DFT results

NbLaSi₃ (space group P6₃/mmc) / PET-OMAD-S (machine-learned potential) (remark: without LO-TO splitting) / highest zone-center phonon frequency 489 cm⁻¹